| crystal | system | method | remark | core-level C 1s binding-energy shift (relative to C bonded to H, 2 C and Ru in gaseous Ru(C6H6)(chd), a mean over 6 such atoms) [eV] | initial-state part of the C 1s shift (relative to C bonded to H, 2 C and Ru in gaseous Ru(C6H6)(chd), a mean over 6 such atoms) [eV] | final-state (screening) part of the C 1s shift (relative to C bonded to H, 2 C and Ru in gaseous Ru(C6H6)(chd), a mean over 6 such atoms) [eV] |
|---|---|---|---|---|---|---|
| α-cristobalite SiO₂(101) with 4.9 Q³ silanols/nm² | C atom (in a molecule with no bond to the surface; bonded to H, 2 C and Ru; C-C 1.41 to 1.42 Å, C-Ru 2.22 Å; one of 6 alike) of intact adsorbed (benzene)(1,3-cyclohexadiene)ruthenium, areal coverage of 0.61 per square nanometer | r²SCAN ΔSCF on r²SCAN+rVV10 geometries | not checked against measurements | 0.06 | 0.56 | -0.50 |